First-principles data

compound & symmetry & theory & result \\
\hline
TlScIn2Cl6 & R-3 & r2SCAN+rVV10 & electron density of states mass 1.6 m_e; effective density of conduction states at 300 K 4.9e+19 per cm³; distance to the next conduction band 0.21 eV; hole mass 3.4 m_e; hole density of states mass 5.0 m_e; effective density of valence states at 300 K 2.8e+20 per cm³ \\
cubic perovskite KMnF3 & Pm-3m & r2SCAN+U & electron density of states mass 0.52 m_e; effective density of conduction states at 300 K 9.5e+18 per cm³; distance to the next conduction band of its spin 1.60 eV; hole mass 10 m_e; hole density of states mass 35 m_e; effective density of valence states at 300 K 5.2e+21 per cm³ \\
Na3Sm2YS6 & C2/m & r2SCAN & electron density of states mass 1.4 m_e; effective density of conduction states at 300 K 4.1e+19 per cm³; distance to the next conduction band 0.39 eV; hole mass 1.3 m_e; hole density of states mass 3.0 m_e; effective density of valence states at 300 K 1.3e+20 per cm³ \\
paracelsian (barium aluminum silicate) & - & r2SCAN & electron density of states mass 0.48 m_e; effective density of conduction states at 300 K 8.3e+18 per cm³; distance to the next conduction band 1.34 eV; hole mass 32 m_e; hole density of states mass 19 m_e; effective density of valence states at 300 K 2.1e+21 per cm³ \\
Bi4Mg(P2O7)4 & P1 & r2SCAN & electron density of states mass 12 m_e; effective density of conduction states at 300 K 1.1e+21 per cm³; distance to the next conduction band 3.99 eV; hole mass 5.9 m_e; hole density of states mass 8.1 m_e; effective density of valence states at 300 K 5.7e+20 per cm³ \\
Li2ZnSe2 & P3m1 & r2SCAN+rVV10 & electron density of states mass 0.17 m_e; effective density of conduction states at 300 K 1.8e+18 per cm³; distance to the next conduction band 2.88 eV; hole mass 0.73 m_e; hole density of states mass 1.0 m_e; effective density of valence states at 300 K 2.6e+19 per cm³ \\
AgGaGeSe4 & I-4 & r2SCAN+rVV10 & electron density of states mass 0.23 m_e; effective density of conduction states at 300 K 2.8e+18 per cm³; distance to the next conduction band 1.18 eV; hole mass 1.5 m_e; hole density of states mass 6.3 m_e; effective density of valence states at 300 K 4e+20 per cm³ \\
LaMg3As3 & R-3 & r2SCAN+rVV10 & electron density of states mass 2.8 m_e; effective density of conduction states at 300 K 1.2e+20 per cm³; distance to the next conduction band 0.31 eV; hole mass 0.46 m_e; hole density of states mass 0.59 m_e; effective density of valence states at 300 K 1.1e+19 per cm³ \\
Tl4AgZn3F12 & Im-3m & r2SCAN & electron density of states mass 9.6 m_e; effective density of conduction states at 300 K 7.4e+20 per cm³; distance to the next conduction band of its spin 3.57 eV; hole mass 1.5 m_e; hole density of states mass 1.4 m_e; effective density of valence states at 300 K 4.3e+19 per cm³ \\
C17H13F4NOS & P-1 & r2SCAN+rVV10 & electron density of states mass 7.0 m_e; effective density of conduction states at 300 K 4.7e+20 per cm³; distance to the next conduction band 0.01 eV; hole mass 6.0 m_e; hole density of states mass 6.6 m_e; effective density of valence states at 300 K 4.2e+20 per cm³ \\
Mg2Mn2Ta2O9 & P-3c1 & r2SCAN+U & electron density of states mass 1.6 m_e; effective density of conduction states at 300 K 5.1e+19 per cm³; distance to the next conduction band of its spin 0.16 eV; hole mass 6.5 m_e; hole density of states mass 7.3 m_e; effective density of valence states at 300 K 4.9e+20 per cm³ \\
KTl2Cl4 & C2/m & r2SCAN+rVV10 & electron density of states mass 3.2 m_e; effective density of conduction states at 300 K 1.5e+20 per cm³; distance to the next conduction band 1.27 eV; hole mass 2.4 m_e; hole density of states mass 3.8 m_e; effective density of valence states at 300 K 1.8e+20 per cm³ \\
Rb2RuCl5F & I4mm & r2SCAN+rVV10 & electron density of states mass 19 m_e; effective density of conduction states at 300 K 2.1e+21 per cm³; distance to the next conduction band of its spin 0.00 eV; hole mass 2.9 m_e; hole density of states mass 4.1 m_e; effective density of valence states at 300 K 2e+20 per cm³ \\
C22H17N & C2 & r2SCAN+rVV10 & electron density of states mass 4.4 m_e; effective density of conduction states at 300 K 2.3e+20 per cm³; distance to the next conduction band 0.32 eV; hole mass 4.0 m_e; hole density of states mass 6.7 m_e; effective density of valence states at 300 K 4.4e+20 per cm³ \\
RbGdMnO3 & Cmcm & r2SCAN+U & electron density of states mass 0.54 m_e; effective density of conduction states at 300 K 9.8e+18 per cm³; distance to the next conduction band of its spin 0.72 eV; hole mass 6.7 m_e; hole density of states mass 6.4 m_e; effective density of valence states at 300 K 4e+20 per cm³ \\
TbErGeBr2 & P3m1 & r2SCAN+rVV10 & electron density of states mass 1.0 m_e; effective density of conduction states at 300 K 2.6e+19 per cm³; distance to the next conduction band 2.51 eV; hole mass 1.0 m_e; hole density of states mass 2.3 m_e; effective density of valence states at 300 K 8.9e+19 per cm³ \\
AgPuF6 & R-3 & r2SCAN & electron density of states mass 40 m_e; effective density of conduction states at 300 K 6.4e+21 per cm³; distance to the next conduction band of its spin 0.40 eV; distance to the conduction bottom of the other spin 0.43 eV; hole mass 12 m_e; hole density of states mass 11 m_e \\
LiTlHgS2 & C2/m & r2SCAN+rVV10 & electron density of states mass 0.48 m_e; effective density of conduction states at 300 K 8.4e+18 per cm³; distance to the next conduction band 0.61 eV; hole mass 0.87 m_e; hole density of states mass 1.5 m_e; effective density of valence states at 300 K 4.4e+19 per cm³ \\
SiHTe & C2/m & r2SCAN+rVV10 & electron density of states mass 1.1 m_e; effective density of conduction states at 300 K 2.8e+19 per cm³; distance to the next conduction band 0.21 eV; hole mass 0.91 m_e; hole density of states mass 1.8 m_e; effective density of valence states at 300 K 5.8e+19 per cm³ \\
GdVO4 & I41/amd & r2SCAN & electron density of states mass 1.2 m_e; effective density of conduction states at 300 K 3.4e+19 per cm³; distance to the next conduction band of its spin 0.63 eV; hole mass 4.7 m_e; hole density of states mass 7.5 m_e; effective density of valence states at 300 K 5.1e+20 per cm³ \\
Na3LiU3Se8 & R-3m & r2SCAN+rVV10 & electron density of states mass 8.9 m_e; effective density of conduction states at 300 K 6.6e+20 per cm³; distance to the next conduction band of its spin 0.00 eV; hole mass 4.0 m_e; hole density of states mass 5.9 m_e; effective density of valence states at 300 K 3.6e+20 per cm³ \\
Na2Al2O(BO3)2 & P-31c & r2SCAN & electron density of states mass 0.53 m_e; effective density of conduction states at 300 K 9.7e+18 per cm³; distance to the next conduction band 0.56 eV; hole mass 8.9 m_e; hole density of states mass 13 m_e; effective density of valence states at 300 K 1.2e+21 per cm³ \\
C14H13N3O3S & P21 & r2SCAN+rVV10 & electron density of states mass 8.3 m_e; effective density of conduction states at 300 K 6e+20 per cm³; distance to the next conduction band 0.00 eV; hole mass 12 m_e; hole density of states mass 8.0 m_e; effective density of valence states at 300 K 5.7e+20 per cm³ \\
SrCaNiWO6 & Pc & r2SCAN+U & electron density of states mass 7.7 m_e; effective density of conduction states at 300 K 5.3e+20 per cm³; distance to the next conduction band of its spin 0.00 eV; hole mass 5.7 m_e; hole density of states mass 8.1 m_e; effective density of valence states at 300 K 5.8e+20 per cm³ \\